{"compound": "alpha-LaB₃O₆", "system": "(001)-plane biaxial strain: +2.4%, cell clamped out of plane", "method": "PBEsol", "calculated band gap Eg [eV]": 4.6}
{"compound": "Hf₄SSe₇", "space_group": "#156", "system": "(0001)-plane biaxial strain: -1%", "method": "LDA", "calculated band gap Eg [eV]": 0.0}